Computed values

Within HSE, Br3 Cs1 Mn1 (P6$_3$/mmc) (-1% biaxial strain parallel to (0001)) (remark: not the ground state) is found to have a conduction-band effective mass of 1.07 m_0.
InAl5AsSb5 (P3m1) was studied in MACE-MPA-0 (machine-learned potential), where its min. optical phonon freq. at Γ (imag. as negative) equals 27.62 cm-1.
TaNbV2Se6 (R3) was studied in r²SCAN, where its density of states within about 0.2 eV of the Fermi energy equals 0.584 states/eV per atom, its spin polarization near E$_F$ equals -4.83 % and its largest local magnetic moment (spin contribution) equals 1.981 μ_B.
In2Te2S3 (C2/m) was studied in r2SCAN+rVV10, where its theoretical VBM–CBM gap equals 0.66 eV.
Within MACE-MPA-0 (machine-learned potential), TiW2 (Fd-3m) is found to have a formation energy of 0.07 eV/atom.
Bi1 Br6 Cd1 Cs1 (P$\bar{3}$1c) was studied in PET-MAD-S 1.6 (machine-learned potential), where its bulk modulus B$_0$ equals 15 GPa.
Tl1 Y3 (Pm$\bar{3}$m) (+1.5% (111) biaxial strain, out-of-plane dimension fixed) was studied in GGA-PBEsol, where its density of states within about 0.2 eV of the Fermi energy equals 1.466 states/eV per atom, its Fermi velocity averaged over the Fermi surface equals 2.312 10⁵ m/s, its strain energy per atom equals 4.857 meV/atom and its half-trace of the in-plane stress tensor (compression negative) equals 1.737 GPa.
Within r²SCAN, Bi2 In1 Zn2 (I4/mmm) is found to have a volume of 26.8 Å3/atom.
Within non-SCC DFTB (tight binding), O2 Si1 (P6$_3$22) (uniaxial strain ∥ [1$\bar{1}$00]: -3%, transverse dimensions constant) is found to have a strain energy per atom of 3.309 meV/atom and a uniaxial stress (+ tensile, − compressive) of -2.440 GPa.
Na2 Se3 Si1 (Cmc2$_1$) was studied in HSE, where its theoretical lowest direct band-gap energy E$_{dir}$ equals 3.434 eV and its hole conductivity effective mass (directional harmonic mean) equals 0.999 m_0.
Au1 Sb1 Sn1 (P2$_1$3) (+2% biaxial strain parallel to (001)) was studied in PET-MAD-S 1.6 (machine-learned potential), where its volume equals 25.4 Å3/atom.
Within r²SCAN, Au1 P1 Pd5 (P4/mmm) is found to have a formation energy of -0.34 eV/atom.
Within r²SCAN, Mn5Co6Ge (Immm) is found to have a net magnetic moment μ of 1.75 μ_B/atom.
Within HSE, Al1 Ge1 W1 (I4mm) is found to have a theoretical VBM–CBM gap of 0.00 eV.
Within PET-OMAD-S+D3(BJ) (machine-learned potential), Zr3Hf2S7Se3 (P3m1) is found to have a volume of 21.0 Å3/atom.
Within rVV10, Br6 Co1 Pt1 (C2/m) (ferromagnetic (001) sheets with alternating magnetization) is found to have a volume of 28.1 Å3/atom.
Within AM05, La2 Mg1 O6 Si1 (R$\bar{3}$) (-3.6% biaxial strain parallel to (0001)) is found to have a theoretical VBM–CBM gap of 3.60 eV.
Within DFT-LDA, S2 Zr1 (Fd$\bar{3}$m) is found to have a volume of 21.8 Å3/atom.
ordered Cd$_{0.75}$Hg$_{0.25}$Te (Amm2) was studied in mBEEF, where its volume equals 35.2 Å3/atom.
Pd1 Sb2 Sc1 (P4/nmm) was studied in HSE, where its theoretical VBM–CBM gap equals 0.00 eV.
Bi2 Ga2 Te5 (P$\bar{3}$m1) was studied in r2SCAN+rVV10, where its crystallographic density D$_x$ equals 7.273 g cm⁻³, its average nearest-neighbor distance equals 2.993 Å, its lattice parameter a equals 4.286 Å, its lattice parameter c equals 17.16 Å and its d$_{avg}$ (Te site to first-shell neighbours) equals 3.053 Å.
Within HSEsol, As3 B7 Sb4 (R3) (remark: doubtful: the k-points may have missed a band edge, or a crossing of bands) is found to have a theoretical VBM–CBM gap of 1.54 eV.
Within GGA-PBEsol, Bi1 F1 Sr1 Zn1 (P4/nmm) (+1.5% biaxial strain parallel to (001)) is found to have a volume of 22.4 Å3/atom.
Pb3Ge2O7 (R-3c) was studied in SevenNet-0 (machine-learned potential), where its bulk modulus B$_0$ equals 20 GPa.